First-principles data

According to DFT (LDA), a dilute solid solution of gallium in Zr15GaSi16 (space group C2) (remark: with the Ga on Si) has a dopant solution energy of -0.98 eV, a dissolution energy per dopant atom at saturation of -0.15 eV, a ΔV per solute atom of 2.4 Å^3 and a binding energy of the impurity-vacancy pair of -0.27 eV.
According to DFT-r2SCAN, a dilute solid solution of iron in V15FeC8 (space group Cm) has a dopant solution energy of 1.19 eV, a dissolution energy per dopant atom at saturation of 1.25 eV, a ΔV per solute atom of -1.2 Å^3 and a binding energy of the impurity-vacancy pair of 0.72 eV.